In the lab, the (110) surface of AlSb (F-43m) shows an ionisation energy of 5.22 eV (single crystal, (110) face, 2e+17 carriers per cm³, 300 K, p-type, photoemission threshold).
Task: estimate the hybrid DFT (HSE06) result for the (110) surface of AlSb (F-43m) (13.1 Å film).
Answer: ionization potential 5.26 eV